DFT results

Calculations on O on C's site next to a vacancy of Si in 4H-SiC in P63mc (4H polytype, charge 0, spin 1, on the hexagonal site of C and the quasi-cubic site of Si, about Cs symmetry, nucleus: C with 3 Si at 1.82 to 1.84 Å, with the most spin, mean of 2 alike) with r2SCAN on HSE06 geometries (remark: in a test radical the isotropic part was over 25% off the all-electron value) yield an A_iso(¹³C) of 80.0 MHz and a dipolar ¹³C hyperfine coupling constant T (A∥ = a_iso + 2T) of 25.4 MHz.